Calculated properties

Calculations on HgMg2Te3 (mercury magnesium telluride) in P3m1, trigonal with PBEsol yield a density of 5.173 g/cm3, an average nearest-neighbor distance of 2.795 angstrom, a lattice parameter a of 4.586 angstrom, a cell length c of 11.14 angstrom and an average distance from the Mg site to its 4 nearest neighbors of 2.791 angstrom.
Calculations on TiCl2 in Fm-3m with PBEsol yield a density of 3.441 g/cm3, an average nearest-neighbor distance of 2.650 angstrom, a lattice parameter a of 6.120 angstrom and an average distance from the Cl site to its 10 nearest neighbors of 2.896 angstrom. As measured, TiCl2 (C6, P-3m1) has a density of 3.13 g/cm³.
Calculations on Li2FeO3 (lithium iron oxide) in Cmc2_1, orthorhombic with PBEsol yield a density of 3.088 g/cm3, an average nearest-neighbor distance of 1.810 angstrom, a lattice parameter a of 8.996 angstrom, a b lattice parameter of 5.599 angstrom, a cell length c of 5.027 angstrom and an average distance from the Li site to its 4 nearest neighbors of 1.973 angstrom.
With PBE, we obtain for Be3AlPBi2 in P-6m2, hexagonal a density of 5.933 g/cm3, an average nearest-neighbor distance of 2.391 angstrom, a lattice parameter a of 3.818 angstrom, a cell length c of 11.15 angstrom and an average distance from the Al site to its 12 nearest neighbors of 3.443 angstrom.
With PBEsol, we obtain for hafnium monosilicide (HfSi) in Cmmm, orthorhombic a density of 10.09 g/cm3, an average nearest-neighbor distance of 2.716 angstrom, a lattice parameter a of 3.858 angstrom, a b lattice parameter of 4.608 angstrom, a cell length c of 3.825 angstrom and an average distance from the Hf site to its 12 nearest neighbors of 2.905 angstrom. When HfSi (FeB type, Pnma) is measured, the density is 10.27 g/cm³.
With PBEsol, we obtain for the Ir-Cu-Al compound IrCuAl in Fmmm, orthorhombic a density of 11.51 g/cm3, an average nearest-neighbor distance of 2.464 angstrom, a lattice parameter a of 4.739 angstrom, a b lattice parameter of 7.410 angstrom, a cell length c of 9.294 angstrom and an average first-shell bond length around the Ir site of 2.583 angstrom.
With PBEsol, we obtain for CSnO4 in C2, monoclinic a density of 5.013 g/cm3, an average nearest-neighbor distance of 1.640 angstrom, a lattice parameter a of 6.987 angstrom, a b lattice parameter of 4.226 angstrom, a cell length c of 8.741 angstrom and a β (conventional cell) of 91.36 deg.
With PBE+D3(BJ), we obtain for Al2B4N5Sb in P3m1, trigonal a density of 4.031 g/cm3, an average nearest-neighbor distance of 1.763 angstrom, a lattice parameter a of 2.711 angstrom, a cell length c of 18.71 angstrom and an average distance from the Sb site to its 3 nearest neighbors of 2.471 angstrom.